Ge(OH)3-H with aqueous solvation, before any attack on the bond shown by the dash by ωB97M-V/SMD//B3LYP-D4 → WBI of the Ge–H bond to the leaving group 0.88, intrinsic atomic orbital partial charge on the central germanium atom 1.52 e, IAO-derived partial atomic charge on the H being displaced -0.11 e, highest occupied orbital eigenvalue εH -11.353 eV, LUMO eigenvalue (state may have diffuse character) 0.874 eV
process TiF(OH)2(g) + e⁻ → Ti(OH)2(g) + F⁺(g) + 2e⁻ by CCSD(T)//ωB97X-D3(BJ) (remark: not checked against measurements) → thermochemical threshold at 0 K 23.80 eV
interstitial C at the Σ3 (112)[1-10] symmetric tilt grain boundary in fluorite CoSi2, 0.96 solute atoms per nm² by DFT (r2SCAN) → shortest carbon-silicon distance 1.84 Å, shortest carbon-cobalt distance 1.91 Å, Bader charge of the C solute -2.68 e, normal expansion relative to the clean grain boundary 0.01 Å
the gas-phase ion-pair formation e⁻ + C2HF3 → CF2=CH⁺ + F⁻ + e⁻, parent molecule: trifluoroethylene by ωB97M-V//ωB97X-D3(BJ) (remark: not checked against measurements; a ground state's spin is unsure) → thermochemical threshold at 0 K 11.96 eV